{"compound": "Int2 (Si(OH)F2-OSiH3 + H2SO4, Si–O cleavage, SiO2 cluster model, aq.)", "system": "3 further explicit waters, etchant at 1 mol/L, its parts already together, associative path; at this point: adduct", "method": "B3LYP-D4/C-PCM", "r(Si–O_leaving) [angstrom]": 1.910}
{"compound": "HfO2", "space_group": "P42/nmc", "system": "boron incorporated on the oxygen sublattice (B_O)", "method": "HSE", "maximum stable charge state, q_max [e]": 5, "lowest stable charge state [e]": -3}
{"compound": "zinc-blende GeSi", "space_group": "F-43m", "system": "Ru on Ge's site", "method": "r²SCAN", "ruthenium Bader net charge at a total defect charge of 0 [e]": -1.20, "ruthenium Bader net charge at a total defect charge of -1 [e]": -1.33}
{"compound": "SiO2-capped Si0.75Ge0.25(001) pseudomorphically strained to silicon", "system": "interstitial H (charge -1; 0.5 Å into the Si0.75Ge0.25 from the interface; nearest its centre are H at 0.0 Å, Si at 1.5 Å and H at 2.3 Å) in a stack", "method": "PBEsol on HSE06 geometries", "remark": "atoms' shifts narrowly missed their lab check; one small model of the interface; the alloy is an ordered stand-in", "defect-induced initial-state Si 2p CLS of a single atom at 1.5 Å from the centre of the defect [eV]": -0.65, "defect-induced initial-state O 1s CLS of a single atom at 2.5 Å from the centre of the defect [eV]": -0.33, "initial-state ΔBE(Si 2p) due to the defect (avg. of 2 atoms, lower ΔBE of 2 site types 2.8 Å from defect center) [eV]": -0.45, "mean defect-induced chemical shift of the silicon 2p binding energy (initial state, 2 atoms, higher-valued of 2 environments at 2.8 Å from the defect centre) [eV]": -0.29, "defect-induced initial-state O 1s CLS of a single atom at 2.8 Å from the centre of the defect [eV]": -0.36, "defect-induced initial-state Si 2p CLS of a single atom at 2.9 Å from the centre of the defect [eV]": -0.45}
{"compound": "an isolated pair of neutral Pt and Pb atoms", "system": "lowest electronic state found, spin-unrestricted", "method": "scalar-relativistic LDA", "remark": "unlike r2SCAN's", "N_α − N_β at R = 0.5 Å": 2, "N_α − N_β at R = 1.5 Å": 0.00}
{"compound": "a shorted capacitor of wurtzite AlN (0001) between Rh(110) electrodes", "system": "8 cation planes thick, fcc Rh strained to fit the film, abrupt single-domain model, planes counted from the interface that the polarization points away from", "method": "r2SCAN+rVV10", "remark": "not checked against measurements", "out-of-plane polar cation–anion displacement in cation layer 1 [angstrom]": 0.52, "out-of-plane polar cation–anion displacement in cation layer 2 [angstrom]": 0.57, "out-of-plane polar cation–anion displacement in cation layer 3 [angstrom]": 0.57, "out-of-plane polar cation–anion displacement in cation layer 4 [angstrom]": 0.57, "out-of-plane polar cation–anion displacement in cation layer 5 [angstrom]": 0.57, "out-of-plane polar cation–anion displacement in cation layer 6 [angstrom]": 0.57}
{"compound": "InGaZnO4", "space_group": "P2/m", "system": "Re on Ga's site, with its cations ordered, net spin 1 μB at charge +3 and 2 μB at charge +2", "method": "HISS + one-dimensional multiphonon theory with HSE06 coupling", "remark": "other routes probably dominate; depends on where the coupling is taken; such values missed their lab check badly, and real capture can be far faster", "direct MPE electron capture cross section at room temperature (initial charge +3) [cm²]": 7.5e-21}
{"compound": "MoS2", "system": "PKA on the Mo sublattice, 2H polytype, bonded to 6 S, 150-atom cell at 0 K, at r2SCAN+rVV10's lattice, kicked about 3° off the line of one of its bonds, towards that neighbour, 3° from pointing at a bonded neighbour, 130° from the c axis, on a line that passes 0.1 Å from the S atom 2.4 Å ahead, one trajectory after a recoil of 17.2 eV", "method": "r2SCAN molecular dynamics", "final count of defect atoms (interstitials + shifted atoms + antisites)": 2, "number of replacement atoms (excluding antisites)": 0.00, "final PKA displacement [angstrom]": 1.7}
{"compound": "cyclopentadienyl on the Ir(111) surface", "system": "periodic surface cell of 1.61 square nanometres", "method": "optB88-vdW//rev-vdW-DF2", "remark": "not checked against measurements; at best metastable in rev-vdW-DF2; a forced packing, past saturation", "ΔE_f per adsorbate at 5.0 nm^-2 vs. CH4(g) and H2(g), mean [eV]": 5.89}
{"compound": "aqueous conversion of [Sr(C4H4O6)(H2O)6] (dodecahedral, singlet, ligand bound by 2 carboxyl O, protonated at alcohol O ×2) to [Sr(C4H4O6)(H2O)6] (square antiprismatic, singlet, ligand bound by 2 carboxyl O, protonated at alcohol O ×2)", "system": "ligand, in any protonation state: L-tartrate", "method": "ωB97M-V/SMD//B3LYP-D4 with 12 explicit outer waters and a learned potential's vibrations", "remark": "not checked against measurements; unsure by about 10 kJ/mol", "standard-state Gibbs free energy change (25 °C) [kJ/mol]": 2.0}
{"compound": "Al3Zr", "space_group": "I4/mmm", "system": "randomly placed Al atoms on Zr sites, D023 structure, 5.8 per 100 lattice sites, or 23% of the Zr sites", "method": "GGA-PBEsol", "d_min(Zr–Zr) [angstrom]": 3.89, "shortest Zr–Al distance [angstrom]": 2.78, "d_min(Al–Al) [angstrom]": 2.72}
{"compound": "polar orthorhombic HfO2 (No. 29) with Sr on 6.25% of cation sites, filling adjacent cation planes perpendicular to the b axis one after another, and compensating vacancies on 3.12% of O sites", "system": "stress-free Hf30Sr2O62 supercell, uniform polarization switching through the Pbcm phase, oxygen passing through the cation planes", "method": "GGA-PBEsol", "remark": "the same calculation in r2SCAN+rVV10 missed its lab check; real films switch at far lower fields", "intrinsic coercive field from max. dE/dP along the path, forward switching [MV/cm]": 21.4, "homogeneous-switching coercive field from the path's steepest slope, backward [MV/cm]": 21.4}
{"compound": "bare NiSi (010) substrate (Pnma axes, b < a, c)", "system": "surface Ni atom (bonded to 5 Si, and to C of the adsorbate; 0.2 Å above the adsorbate-free surface's top heavy atom) beside reacted Mo(CO)6 (split into C5MoO5 (on Ni and Si) and CO (on Ni)), at a coverage of 0.89/nm²", "method": "r2SCAN ΔSCF on r2SCAN+rVV10 geometries", "remark": "its lab check passed, but had no case like this; the thin slab distorts; the surface is metastable, as it has a lower form; other products may be lower", "Ni 2p3/2 core-level shift with respect to the substrate line [eV]": -0.26, "Ni 2p3/2 initial-state shift vs. the substrate line [eV]": 0.00, "core-hole screening contribution to the Ni 2p3/2 BE shift relative to the substrate signal [eV]": -0.26}
{"compound": "reaction Ru(tmm)(CO)3* → Ru(CH2C(CH)CH2)(CO)3* + H* on Ru(0001) precovered with 3.1 tmm per nm²", "system": "1.59 nm² cell, tmm: trimethylenemethane", "method": "harmonic transition-state theory on RPBE//rev-vdW-DF2", "remark": "may be too fast, as any rise to the separated fragments isn't counted", "log10 of the probability of reaction per impinging gas molecule at 300 °C, provided the layer does not block it": -39.5}
{"compound": "amorphous Al2O3 with 7.2 OH per nm²", "system": "C atom (bonded to H, C and N; one of 2 alike) of intact adsorbed 1,3-dimethylimidazol-2-ylidene, coverage 0.90 per nm²", "method": "HSE06 ΔSCF on r2SCAN+rVV10 geometries", "remark": "one small patch, and a learned potential made the glass; the surface is metastable, as it has a lower form", "E_B(C 1s) (adsorbate-free surface E_vac = 0, calibrated to one experimental line) [eV]": 291.75}
{"compound": "alpha-MoSi2", "system": "silicon on the molybdenum site (Si_Mo)", "method": "r²SCAN", "remark": "not checked against measurements", "minimum principal component of the elastic dipole tensor (positive = expansive) [eV]": -5.7, "second-largest principal component of the elastic dipole tensor (positive if the defect expands the lattice) [eV]": 5.3, "maximum eigenvalue of the elastic dipole tensor P_ij (positive = expansive) [eV]": 12.9}
{"compound": "gas-phase dissociative ionization e⁻ + BMe(NMe2) → BMe + NMe2⁺ + 2 e⁻", "method": "r2SCAN-D4//ωB97X-D3(BJ)", "remark": "not checked against measurements; a ground state's spin is unsure; the ion is taken intact, though it has a lower isomer", "thermochemical threshold E_th(0 K) [eV]": 12.94}
{"compound": "bare CoSi2(111), ending in a Si-Co-Si trilayer", "system": "I atom (bonded to Co and Si of the surface; one of 2 alike) of reacted SiH2I2 (split into SiH2 (on Co and Si) and 2 × I (on Co and Si)), coverage 0.91 per nm²", "method": "r2SCAN ΔSCF on r2SCAN+rVV10 geometries", "remark": "not checked against measurements; other products may be lower", "I 3d5/2 XPS chemical shift referenced to I bonded to Si in the free SiH2I2 molecule after addition of the adsorbate-free surface's work function [eV]": -1.96, "I 3d5/2 CLS in the initial-state approximation, relative to I bonded to Si in gas-phase SiH2I2, after addition of the adsorbate-free slab's work function [eV]": 1.05, "I 3d5/2 final-state shift (screening part only) vs. Si-bonded I in SiH2I2(g), after adding the adsorbate-free surface work function [eV]": -3.01}
{"compound": "Si(111), with one H on each top Si atom", "system": "etch step (*Si)GeCl3 → *SiCl + GeCl2(g) (GeCl2 leaving), 1.15 nm² cell", "method": "r2SCAN+rVV10", "remark": "not checked against measurements", "reaction energy (to the adsorbed products, before desorption) [eV]": 0.45}
{"compound": "gaseous InMe3(NCMe)⁺", "system": "doublet, cation of: (acetonitrile)trimethylindium", "method": "ωB97X-D3(BJ)", "maximum Hirshfeld spin population on a single CH3 ligand": 0.80, "Hirshfeld spin population on the acetonitrile ligand": 0.00}
{"compound": "reaction CHCHCHCHCH* + O* → CHCHCHCCH* + OH* on the Cu(111) surface", "method": "r2SCAN+rVV10//rev-vdW-DF2", "remark": "not checked against measurements", "reaction energy with each species adsorbed separately [eV]": -0.08}
{"compound": "clean tungsten (110) surface", "system": "reaction Hf(NMe2)4 → Hf(NMe2)3* + NMe2* (Hf(NMe2)4 = tetrakis(dimethylamido)hafnium) at a full inhibitor layer of diethyl sulfide (bound by Et2S → C2H5S* + C2H5*; 2.7 per nm²), less one molecule per cell,, supercell area 1.48 nm², p_gas = 10 Pa", "method": "transition-state theory on r2SCAN+rVV10", "remark": "not checked against measurements; from a constrained structure, not a true saddle; the inhibitors move aside, over an unknown barrier; the product can fall back, so it assumes a further step that takes 1 s; the top may be a constrained point on the way into the layer; with estimated vibrations", "log₁₀ of the net reaction rate per surface site (s⁻¹) at 150 °C, side reactions ignored": -11.4, "log₁₀ of the net reaction rate per surface site (s⁻¹) at 250 °C, side reactions ignored": -13.0, "log₁₀ of the net reaction rate per surface site (s⁻¹) at 350 °C, side reactions ignored": -14.0}
{"compound": "Cu2O(100) with 5.6 bridging OH per nm² (a model of copper's native oxide)", "system": "reaction Hf(NMe2)4 → Hf(NMe2)3* + NMe2* (Hf(NMe2)4 = tetrakis(dimethylamido)hafnium) at a full inhibitor layer of bis(dimethylamino)dimethylsilane (bound by SiMe2(NMe2)2 + H* → SiC4H12N* + C2H7N; 1.4 per nm²), 1.43 nm² cell", "method": "optB88-vdW//r2SCAN+rVV10", "remark": "not checked against measurements; from a constrained structure, not a true saddle", "TS energy relative to separated reactants [eV]": 0.95, "ΔE‡ (from the adsorbed state) [eV]": 2.08}
{"compound": "ligand exchange [Cu(H2O)6]²⁺ + CN⁻ ⇄ [Cu(CN)(H2O)4]⁺ + 2 H2O in aqueous medium", "system": "ligand, in any protonation state: cyanide", "method": "LC-ωPBE-D3(BJ)/SMD//B3LYP-D4 with no outer waters", "remark": "the same calculation in ωB97M-V/SMD missed its lab check; the method's mean absolute error on like measurements is 8.8 log units", "binding constant expressed as log10 K at 25 °C": 18.0}
{"compound": "surface dissociation step HfCl4* + * → HfCl3* + Cl* on Hf/N-terminated HfN(100)", "method": "rev-vdW-DF2", "remark": "this method puts whole depositions too far uphill; the program warned about an electronic state", "reaction energy with each species adsorbed separately [eV]": 0.82}
{"compound": "amorphous TiO2 with 4.1 OH per nm², carrying the product of O-H* + MoF6 → O-MoF5* + HF (with that O pulled off the surface in the product's settled form)", "system": "H2 adsorbed, supercell area 1.46 nm², p_gas = 10 Pa", "method": "transition-state theory on HSE06-D3(BJ)//r2SCAN+rVV10", "remark": "not checked against measurements; one patch of a glass that a learned potential made; the precursor's own reaction is doubtful; the reference surface relaxed to a lower form", "log10 θ_eq of the intact molecule at 250 °C, neglecting reactions": -6.8}
{"compound": "electron-induced heterolytic cleavage of gas-phase TaCl into the Ta cation and the Cl anion", "method": "B2GP-PLYP-D3(BJ)//ωB97X-D3(BJ)", "remark": "not checked against measurements; includes a large, rough spin-orbit shift; a ground state's spin is unsure; spin-contaminated; an atom's spin-orbit lowering may be too small", "thermochemical threshold E_th(0 K) [eV]": 8.37}
{"compound": "FeB-type YPt", "space_group": "Pnma", "system": "crystal structure from r²SCAN, cell edges b, c, a in order of increasing length", "method": "r²SCAN", "product of bulk resistivity and electron mean free path for current along a, with constant mean free path [×10⁻¹⁶ Ω m²]": 14.7, "resistivity–mean free path product for transport along b, constant-λ approximation [×10⁻¹⁶ Ω m²]": 13.3, "ρλ along the c axis at constant λ [×10⁻¹⁶ Ω m²]": 24.4, "ρλ product (constant mean free path, from the direction-averaged conductivity) [×10⁻¹⁶ Ω m²]": 16.3}
{"compound": "cyclic C(CHC)CHCHCHCHCH adsorbed on the Mo(111) surface", "method": "rev-vdW-DF2", "net Bader charge of the adsorbate [e]": -1.59, "ΔΦ upon adsorption (1 adsorbate per 1.2 nm²) [eV]": -0.43, "ω_max of the adsorbate (harmonic) [cm-1]": 3084}
{"compound": "gas-phase negative ion formation via e⁻ + FeI2(CO) → FeI(CO)⁻ + I", "method": "B2GP-PLYP-D3(BJ)//ωB97X-D3(BJ)", "remark": "not checked against measurements", "thermochemical threshold E_th(0 K) [eV]": 0.89}
{"compound": "gas-phase reaction Al(CH3CH(CH2)CH3)2Br → Al(CH3CH(CH2)CH3)(CH3)Br + CH3CHCH2", "method": "transition-state theory on ωB97M-V//PBE0-D3(BJ) with Lindemann falloff", "remark": "this method missed its lab check on main-group rates", "log₁₀ of the unimolecular rate constant k_uni (s⁻¹) at 300 °C in 100 Pa of N2": -0.9}
{"compound": "bixbyite In2O3", "space_group": "Ia-3", "system": "interstitial N, charge +3, atom: In with 6 O at 2.08 to 2.43 Å, 2.8 Å from the defect", "method": "HSE06 ΔSCF on r2SCAN geometries", "remark": "such values missed their lab check, which had only other elements", "In 3d binding energy shift with respect to the corresponding site in the pristine bulk [eV]": 1.37, "In 3d XPS chemical shift vs. the mean of all indium sites in the defect-free crystal [eV]": 1.33}